transition-state theory on r2SCAN+rVV10 gives the reaction [C4H9S]* + WOCl4 → Cl* + [C4H9S]WOCl3 at a full inhibitor layer of butanethiol (bound by BuSH → C4H9S* + ½ H2; 6.1 per nm²), less one molecule per cell, on clean (110) surface of tungsten (cell footprint 1.48 nm², gas pressure set to 10 Pa) (remark: not checked against measurements; from a constrained structure, not a true saddle; the adsorbed precursor is ionized, so this holds only at about one per cell; the reference layer relaxed to a lower form; the top may be a constrained point on the way into the layer; with estimated vibrations) a log10 of the first-order pre-exponential factor for reaction of the adsorbed species in s⁻¹ at 400 °C of 12.2 and a log k (base 10, k in s⁻¹) for the surface reaction from the adsorbed state at 400 °C of 6.7.
transition-state theory on r2SCAN+rVV10 predicts that tetrakis(ethylmethylamido)hafnium adsorbed on Cl-terminated monoclinic HfO2(-111) (2.3 terminal and 6.9 bridging Cl nm⁻²) (cell footprint 1.31 nm², gas pressure set to 10 Pa) (remark: not checked against measurements; includes the strain of a crowded layer) has a log10(equilibrium coverage) of the molecularly adsorbed species at 250 °C, as a fraction of sites and with reactions neglected of -8.2.
RPBE//r2SCAN+rVV10 predicts that the reaction Ru(acac)2(CO)2 → Ru(acac)2(CO)* + CO (Ru(acac)2(CO)2 = bis(acetylacetonato)dicarbonylruthenium) on TiN(111) with a full monolayer of O at the next-layer N lattice sites and 1/3 ML H bonded to O (in-plane cell area 1.62 nm²) (remark: r2SCAN+rVV10 missed its lab check on barriers; the saddle may be that of another motion) has an activation barrier from the adsorbed state of 1.75 eV and an E_TS relative to the separated reactants of 2.84 eV.
rev-vdW-DF2//r2SCAN+rVV10 gives the reaction MoCl5 → MoCl4* + Cl* at a full inhibitor layer of (dimethylamino)trimethylsilane (bound by SiMe3(NMe2) → SiC5H14N* + ½ H2; 1.9 per nm²) on bare Cu(110) (1.08 nm² cell) (remark: not checked against measurements; the inhibitors move aside, over an unknown barrier) an energy change of reaction from isolated reactants to adsorbed products of -2.94 eV.
transition-state theory on HSE06-D3(BJ)//r2SCAN+rVV10 gives the reaction O-[C3H9Si]* + Cu(hfac)2 → O-Cu(hfac)* + [C3H9Si]hfac (Cu(hfac)2 = bis(hexafluoroacetylacetonato)copper) at a full inhibitor layer of (dimethylamino)trimethylsilane (bound by SiMe3(NMe2) + H* → SiC3H9* + C2H7N; 2.8 per nm²), less one molecule per cell, on amorphous SiO2 with 4.1 OH per nm² (1.45 nm² cell, gas at 10 Pa) (remark: not checked against measurements; from a constrained structure, not a true saddle; one patch of a glass that a learned potential made; the slab has a lower form; with estimated vibrations) a base-10 logarithm of the per-site net rate in s⁻¹ at 150 °C, assuming no competing reactions of -21.4, a base-10 logarithm of the per-site net rate in s⁻¹ at 250 °C, assuming no competing reactions of -17.8 and a base-10 logarithm of the per-site net rate in s⁻¹ at 350 °C, assuming no competing reactions of -15.3.